Calculated properties

1. the gas-phase dissociative electron attachment e⁻ + Zr(CF3)Cl3 → ZrCl3 + CF3⁻: B2GP-PLYP-D3(BJ)//ωB97X-D3(BJ) (remark: not checked against measurements) thermochemical threshold energy at 0 K 1.13 eV
2. F⁻ production by DEA to gas-phase AlFCl2 with AlCl2 as the neutral fragment: CCSD(T)//ωB97X-D3(BJ) (remark: not checked against measurements) thermochemical threshold energy at 0 K 3.32 eV
3. gas-phase dissociative electron attachment e⁻ + InMe(hfac) → InMe + hfac⁻, hfac: hexafluoroacetylacetonato: r²SCAN-D4//ωB97X-D3(BJ) (remark: not checked against measurements) thermochemical threshold energy at 0 K -1.11 eV
4. the gas-phase dissociative electron attachment e⁻ + TeCl(NMe2) → TeCl + NMe2⁻: ωB97M-V//ωB97X-D3(BJ) (remark: not checked against measurements) thermochemical threshold energy at 0 K 1.45 eV
5. the gas-phase ion-pair formation e⁻ + NiHBr → NiH⁺ + Br⁻ + e⁻: B2GP-PLYP-D3(BJ)//ωB97X-D3(BJ) (remark: not checked against measurements) thermochemical threshold energy at 0 K 8.13 eV
6. gas-phase dissociative electron attachment e⁻ + Ti(NMe2)2(OH)2 → Ti(NMe2)(OH)2⁻ + NMe2: B2GP-PLYP-D3(BJ)//ωB97X-D3(BJ) (remark: not checked against measurements; a ground state's spin is unsure) thermochemical threshold energy at 0 K 3.18 eV
7. the gas-phase dissociative ionization e⁻ + OsO3F → OsO2F⁺ + O + 2 e⁻: ωB97M-V//ωB97X-D3(BJ) (remark: not checked against measurements) thermochemical threshold energy at 0 K 13.85 eV
8. the gas-phase dissociative ionization e⁻ + ScCl3(OH2) → ScCl3⁺ + H2O + 2 e⁻: CCSD(T)//ωB97X-D3(BJ) (remark: not checked against measurements) thermochemical threshold energy at 0 K 12.37 eV
9. the gas-phase dissociative electron attachment e⁻ + FeOBr → FeBr + O⁻: CCSD(T)//ωB97X-D3(BJ) (remark: not checked against measurements; some of this molecule's thresholds have a large triples correction; a ground state's spin is unsure) thermochemical threshold energy at 0 K 3.44 eV
10. the gas-phase dissociative ionization e⁻ + SnMe2(vinyl) → SnMe2 + C2H3⁺ + 2 e⁻: ωB97M-V//ωB97X-D3(BJ) (remark: not checked against measurements) thermochemical threshold energy at 0 K 10.46 eV
11. gas-phase dissociative electron attachment e⁻ + Ta(OMe)4 → Ta(OMe)3⁻ + OCH3: r²SCAN-D4//ωB97X-D3(BJ) (remark: not checked against measurements) thermochemical threshold energy at 0 K 4.21 eV
12. gas-phase dissociative ionization e⁻ + SeH(OtBu) → Se(OtBu) + H⁺ + 2 e⁻: ωB97M-V//ωB97X-D3(BJ) (remark: not checked against measurements) thermochemical threshold energy at 0 K 16.35 eV
13. gas-phase dissociative ionization e⁻ + InF3(NCMe) → InF3⁺ + MeCN + 2 e⁻, NCMe: acetonitrile: ωB97M-V//ωB97X-D3(BJ) (remark: not checked against measurements) thermochemical threshold energy at 0 K 14.06 eV
14. gas-phase dissociative electron attachment e⁻ + MoCpH(CO)2 → MoCpH(CO)⁻ + CO: B2GP-PLYP-D3(BJ)//ωB97X-D3(BJ) (remark: not checked against measurements; a ground state's spin is unsure) thermochemical threshold energy at 0 K 0.80 eV
15. ion-pair production in the gas phase (e + AgCl(PH<sub>3</sub>) → PH<sub>3</sub>⁺ + AgCl⁻ + e): PBE0-D3(BJ)//ωB97X-D3(BJ) (remark: not checked against measurements) thermochemical threshold energy at 0 K 9.54 eV
16. the gas-phase ion-pair formation e⁻ + SeCl(NEtMe) → SeCl⁻ + NEtMe⁺ (rearranged) + e⁻: r²SCAN-D4//ωB97X-D3(BJ) (remark: not checked against measurements) thermochemical threshold energy at 0 K 5.21 eV